Simulation summary

Compound  Symmetry  Functional  Result
MgTiS<sub>3</sub>  P1  GGA-PBEsol  atomic volume 19.3 Å³/atom
B2NAs  P-4m2  GFN1-xTB (tight binding)  bulk modulus B 219 GPa